Calculated properties

1. Ba3CaRe2N6 in P-3m1: r2SCAN number of electrons in occupied 5p states per Ba atom 6.0, Ba 5p-band center vs. VBM (occupied states) -12.60 eV, number of electrons in occupied 5d states per Re atom 4.7, Re 5d-band center vs. VBM (occupied states) -3.51 eV, number of electrons in occupied 2p states per N atom 4.3, N 2p-band center vs. VBM (occupied states) -2.67 eV
2. cobalt(II) fluorosulfate (CoS2O6F2) in P-3: HSE06 calculated bandgap 4.91 eV
3. VCrFe2 in Cmm2: r2SCAN formation enthalpy 0.06 eV/atom
4. Np2VCl8 in C2/m: r²SCAN+U+rVV10 shifted to the HSE06 gap long-wavelength limit of the optical refractive index n∞ 1.91, electronic dielectric constant 3.66, refractive index at 589 nm 1.96, birefringence in the long-wavelength limit 0.149, optical birefringence at 589 nm 0.191, Abbe value 22
5. LaCuON in P4/nmm: r2SCAN Re(ε) at 633 nm 4.2, imaginary part of the relative permittivity at 633 nm 2.8
6. PdCrO4 in C2/c: r2SCAN average Bader volume per Pd atom 20.6 Å3, average Bader volume per Cr atom 7.5 Å3, average Bader volume per O atom 15.0 Å3
7. KTlPu2Cl8 in P2/m: r²SCAN+rVV10 formation enthalpy -2.24 eV/atom
8. BaTa4O11 in P6322: HSE06 calculated smallest valence-to-conduction band separation at the same k-point 5.13 eV, calculated band-gap energy (incl. SOC) 4.79 eV, calculated SOC-corrected minimum direct gap 4.97 eV
9. Nd3MnGaS7 in P63: r2SCAN average Bader charge of Nd 1.99 e, average Bader charge of Mn 1.21 e, average Bader charge of Ga 1.32 e, average Bader charge of S -1.22 e
10. Cu4TeSe2S in I-4: r2SCAN Cu-site Vzz 3.85 ×10²¹ V/m², ηQ(Cu) 0.66, unsigned quadrupole coupling constant (QCC) of Cu 20.5 MHz, highest-frequency Cu NQR line 11.0 MHz, Te-site Vzz -4.97 ×10²¹ V/m², ηQ(Te) 0.00
11. C13H15NO4Zn in P-1: HSE06 calculated smallest valence-to-conduction band separation at the same k-point 3.12 eV, calculated band-gap energy (incl. SOC) 3.12 eV
12. CsTl2SF in P21/m: r²SCAN+rVV10 electron band mass 0.38 m₀
13. NaPu2F8 in P-1: r2SCAN Pu magnetic moment 4.01 μ_B
14. In2SnBi in Pmmn: r²SCAN+rVV10 average Bader charge of In 0.18 e, average Bader charge of Sn -0.10 e, average Bader charge of Bi -0.26 e
15. zinc fluorogermanate (ZnGeF6) in R-3: r2SCAN Zn-site Vzz -0.51 ×10²¹ V/m², ηQ(Zn) 0.00, unsigned quadrupole coupling constant (QCC) of Zn 1.52 MHz, highest-frequency Zn NQR line 0.455 MHz, Ge-site Vzz -0.36 ×10²¹ V/m², ηQ(Ge) 0.00
16. Fe2IrPt5 in Pbam: r2SCAN density of states at the Fermi energy including spin-orbit interaction 0.67 per eV per atom, cohesive energy including spin-orbit coupling 5.40 eV/atom